Simulation summary

r²SCAN run on diamond-cubic Ge (Fd-3m), B on Ge's site next to interstitial F, at the measured lattice, charge 0, Cs symmetry, local vibrational mode: the 2nd highest of 4, an asymmetric Ge-B-Ge stretch finished: fractional contribution of the defect's boron atom to the kinetic energy of the mode = 0.93, mode KE fraction on one Ge at 2.13 Å from defect B (higher of 2 values) = 0.03, fraction of the mode's kinetic energy on a Ge atom 2.13 Å from the defect's B atom (smaller fraction of 2 such atoms) = 0.03, angle of the mode eigenvector to a ⟨110⟩ axis at the defect's boron atom = 3 °